DFT results

| crystal | case | method | remark | result |
|---|---|---|---|---|
| decomposition of adsorbed CH3NC(CH3)NC to adsorbed CH3CNCH3 and adsorbed CN on the Cu(111) surface | - | RPBE//rev-vdW-DF2 | not checked against measurements | ΔE_rxn (species adsorbed separately) 0.35 eV |
| clean TiN(100) surface | full inhibitor layer of 1,3-dimethylimidazol-2-ylidene (bound by IMe → C5H7N2* + ½ H2), 1.78 nm² slab cell, inhibitor loading 3.4 molecules/nm² | r²SCAN+rVV10 | this method missed its lab check on layers' densities and losses | mean ΔE_rxn per molecule -1.57 eV; reaction energy for returning the most weakly bound molecule to the layer -1.47 eV |
| CCH2CHC on Ir(111) | - | r²SCAN+rVV10//rev-vdW-DF2 | the same calculation in rev-vdW-DF2 missed its lab check | formation energy w.r.t. CH4(g) + H2(g) 3.69 eV |
| (111)-oriented fcc Rh/fcc Ir bimetallic interface | mean of 3 small samples, listed from the bottom up, strained by up to 0.6%, close-packed rows parallel, with about 25% of the atoms exchanged at random between the two interfacial planes | r²SCAN + Landauer transport | this method missed its lab check on sharp joins of pure metals; the mixing is imposed, and needn't be stable; it has moments that may be an artifact | specific resistance (resistance × area) 0.0718 fΩ m² |
| Si2H6 adsorbed on hydroxylated α-cristobalite SiO2(101) with 4.9 single Si–OH groups per nm² | molecular adsorption, coverage 0.61 nm⁻² | r²SCAN+rVV10 | - | distortion energy of the surface on adsorption 0.01 eV; adsorbate contribution to the deformation energy 0.00 eV; interaction energy of the deformed adsorbate and surface -0.36 eV; nonlocal dispersion component of E_ads -0.22 eV |
| clean RuAl(110) surface | surface Ru atom (bonded to 6 Al and 4 Ru, and to O of the adsorbate; 0.1 Å above the adsorbate-free surface's top heavy atom) beside intact adsorbed iPrOH, adsorbate coverage of 1.00 per nm² | PBEsol ΔSCF on r²SCAN+rVV10 geometries | its lab check passed, but had no case like this; its calibration, in a metal, may not carry over | EB(Ru 3d5/2) (EF = 0, calibrated to one experimental line) 278.81 eV |
| amorphous In-Zn oxide (In:Zn = 1:1) | H atom (of a hydroxyl; nearest O at 0.986 and 1.74 Å; its O has In at 2.16 Å (which has 6 O), In at 2.18 Å (5 O)) at interstitial H (charge -1; as a hydroxyl; nearest metals In at 2.6 Å, In at 2.6 Å, Zn at 2.7 Å, In at 2.7 Å and In at 2.9 Å) | HSE06 on r²SCAN geometries | such values missed their lab check, which had only other elements; a learned potential made the glass; it may ionize in a larger cell; metals trap two of the electrons, and in HSE06 such forms are almost never as stable as charge +1 | ²H quadrupole coupling constant C_Q 0.236 MHz; quadrupole asymmetry parameter η 0.07 |
| sixth transition state in the aqueous oxidation of the Ge-Si bond of Ge(OH)2F-SiH3 (a cluster model of SiGe) by HO2⁻ | 3 further explicit waters, etchant at 1 mol/L, multistep oxidation; at this point: Ge-O forms, O-O breaks and H transfer | ωB97M-V/SMD//B3LYP-D4 | - | IAO charge on the central Ge atom 0.98 e; q_IAO(leaving Si) 1.03 e; Wiberg bond order of the Ge–O bond being formed 0.33 |
| bare Ru(0001) | bis(ethylcyclopentadienyl)ruthenium adsorbed on a full inhibitor layer of diethyl disulfide (bound by Et2S2 → 2 C2H5S*; 2.5 per nm²), less one molecule per cell,, 1.57 nm² cell, gas at 10 Pa | transition-state theory on r²SCAN+rVV10 | not checked against measurements; with estimated vibrations | log10(θ) at adsorption-desorption equilibrium for the intact molecule, 250 °C, reactions ignored -2.6 |
| W at the coincidence interface of Ir(111) with Ti-terminated TiN(111) | one solute atom per 1.02 nm², matched at 16:13 surface cells, rotated by 13.9°, TiN strained by 0.8% and 0.8% | DFT-PBEsol | the same calculation in r2SCAN missed its lab check; an idealized interface, with no sites tried inside the TiN; the conductor would break within itself first | ΔW_sep per solute atom (Rice-Wang), solute on the TiN fracture surface, negative for embrittlement 4.10 eV |
| the reaction 2 Ru(CO)5(g) + Si3H8(g) → Ru2Si3(s) + 10 CO(g) + 4 H2(g) | - | ωB97M-V with measured sublimation enthalpies and rev-vdW-DF2's formation energy of the solid | this method missed its lab check | 298 K reaction enthalpy -0.96 eV |
| extra H atom at an interstitial site near the amorphous HfO2/amorphous InGa3Zn2O8 interface | distance to interface 1 = 1.4 Å, in a-InGa3Zn2O8, CN(O) = 1 at q = +1, CN(In) = 1 and CN(Zn) = 1 at q = -1 | HISS | one site in one model; one charge is only metastable; the glass itself may hold the carrier; includes a wider rearrangement of the stack; the same calculation in HSE06 missed its lab check | E(+1/-1) − EV, with EV of amorphous InGa3Zn2O8 4.38 eV |